Task: estimate the r2SCAN result for a carbon–boron defect pair (C(N)–B(Al)) in w-aluminum nitride (charge +2, Cs symmetry, local vibrational mode: the highest of 2, shared by the defect's B and C).
Answer: isotopic shift Δν in the harmonic approximation (¹⁰B relative to ¹¹B at the B atom of the defect) 34.9 cm⁻¹ and harmonic vibrational frequency shift on substituting ¹³C for the defect's ¹²C -15.7 cm⁻¹